Simulation summary

Task: estimate the r2SCAN result for WMoNaK3O8 [P3m1, #156] (remark: doubtful: the cell and its end members may not have kept one structure).
Answer: energy of mixing from K3NaMo2O8 and K3NaW2O8 in the P-3m1 structure 0.065 meV/atom